First-principles data

r2SCAN+rVV10 predicts that the reaction Si(OH)(OtBu)3 → C12H27O4Si* + H* (by O-H scission; Si(OH)(OtBu)3 = tris(tert-butoxy)(hydroxy)silane) at a full inhibitor layer of aniline (bound by aniline → C6H6N* + ½ H2; 1.9 per nm²), less one molecule per cell, on clean Ru(0001) (lateral cell area: 1.57 nm²) (remark: an unconfirmed saddle) has a reacting O-H distance at the transition state of 1.22 Å, a reacting H-Ru distance at the transition state of 2.75 Å and a reacting O-Ru distance at the transition state of 3.72 Å.